DFT results

With r2SCAN with HSE06 band edges, we obtain for a substitutional In impurity at the Ga site in CuAu-ordered GaAlAs$_2$ (an ordered alloy) an only stable charge of 0.00 e.
With DFT-HSE06, we obtain for a substitutional Cr impurity at the Sn site in α-SnO (P4/nmm) (remark: a further charge may be stable; this method missed its lab check) an only stable charge of 0.00 e.
Calculations on a substitutional Se impurity at the S site in molybdenite (MoS$_2$) (P6$_3$/mmc) with r2SCAN+rVV10 with HSE06 band edges yield an only stable charge of 0.00 e.
With r2SCAN with HSE06 band edges, we obtain for a substitutional Pb impurity at the Bi site in Aurivillius-phase SrBi$_2$Ta$_2$O$_9$ (Cmc2$_1$) (remark: a further charge may be stable; this method missed its lab check) an only stable charge of -1 e.
Calculations on a substitutional Si impurity at the C site in B$_4$C (Cm) (on the 2a site with 6 B neighbours at a mean 1.74 Å) with r2SCAN with HSE06 band edges yield an only stable charge of 0.00 e.
Calculations on a substitutional Ru impurity at the Si site in GeSi$_3$ (P-4m2) (an ordered alloy, on the 1c site with 4 Si neighbours at a mean 2.36 Å) with r2SCAN with HSE06 band edges (remark: a further charge may be stable; this method missed its lab check) yield an only stable charge of 0.00 e.
With r2SCAN with HSE06 band edges, we obtain for Ni in an interstitial position in zinc-blende BP (remark: a lower state may be missing; a further charge may be stable) an only stable charge of 0.00 e.
With DD-RSH-CAM, we obtain for Si on Ge's site in alpha-GeTe (R3m) (remark: this method missed its lab check) an only stable charge of 0.00 e.
With DFT-HSE06, we obtain for a substitutional Si impurity at the Ge site in rutile GeO$_2$ an only stable charge of 0.00 e.
Calculations on Sn on Si's site in zinc-blende GeSi (F-43m) with DD-RSH-CAM yield an only stable charge of 0.00 e.
With r2SCAN with HSE06 band edges, we obtain for a substitutional Ge impurity in diamond cubic Si an only stable charge of 0.00 e.
With DFT-HSE06, we obtain for Ge on Si's site in 3C-SiC (F-43m) an only stable charge of 0.00 e.